Compound; Space group; Functional; Formation energy per atom [eV atom⁻¹]; experimental value
Nb2WMo2O14; Cm; r2SCAN+rVV10; -2.42; -
Ir₆InSn₂B₃; Pmma, No. 51; r2SCAN; -0.05; -
SrAg₂GeSe₄; I222, No. 23; r2SCAN+rVV10; -0.79; -
Bi₅AlTiSi₅O₂₁; P1, No. 1; B3LYP; -2.36; -
LaInTeO₆; P3̄1c, No. 163; r2SCAN; -2.15; -
Zr₂Ag₂Al; P3̄m1, No. 164; r2SCAN; -0.01; -
AlSi29C29N; Cm; r2SCAN; -0.31; -
Cs₂Mo₃Re₃Sb₃Se₃; P6̄, No. 174; r2SCAN+rVV10; -0.39; -
Pb₁₅Zr₁₆O₄₅(TeO₃); P1, No. 1; r2SCAN; -2.67; -
Sr₂ZnO₃; Immm, No. 71; r2SCAN; -2.46; -
CsRbNi₁₈In₁₆Sb₄; R3m, No. 160; r2SCAN+rVV10; -0.25; -
zinc-blende CoO; -; r2SCAN+U; -1.23; CoO (cubic, Fm-3m): formation enthalpy -239.3 kJ/mol (298 K)